Computed values

bare CoSi₂(111) slab whose topmost trilayer is Si–Co–Si, surface Si atom (bonded to 3 Co and Si, and to Si of the adsorbate; level with the adsorbate-free surface's top heavy atom) beside intact adsorbed SiCl2, coverage 0.91 per nm² | r²SCAN ΔSCF on r²SCAN+rVV10 geometries (remark: its lab check passed, but had no case like this) | Si 2p3/2 XPS peak position on a Fermi-referenced binding-energy scale calibrated with one measured line 98.77 eV | binding energy offset of the silicon 2p3/2 photoemission peak from the substrate's own peak -0.62 eV | Si 2p3/2 core-level shift excluding final-state screening, relative to the same line of the substrate -0.47 eV | final-state component of the Si 2p3/2 CLS (referenced to the substrate line) -0.15 eV
adsorbed SiOC(CH₃)(CHC(CH₃)(O)) on Ru(0001) | r²SCAN+rVV10//rev-vdW-DF2 (remark: the same calculation in rev-vdW-DF2 missed its lab check; some starts fell apart, so it may be short-lived) | E_f (vs. CH₄(g), H₂O(g), SiH₄(g), H₂(g)) 2.76 eV
free-standing (111) slab of polar orthorhombic (Pca21) ZrO₂ with 2 cation layers, polar axis c, bare | r²SCAN+rVV10 (remark: not checked against measurements) | energy of the uncleaved crystal above the bulk monoclinic phase (space group P21/c) 34.8 meV per cation | electron potential energy in vacuum outside the positive polar surface minus that outside the negative one -0.35 eV
diamond cubic Si [Fd-3m], Al on Si's site next to interstitial O, charge +1, C2v symmetry, local vibrational mode: the 3rd highest of 3 | r²SCAN | harmonic wavenumber ν̃ 537 1/cm | harmonic mode frequency ω (64-site supercell, Brillouin zone sampled at one point) 544 1/cm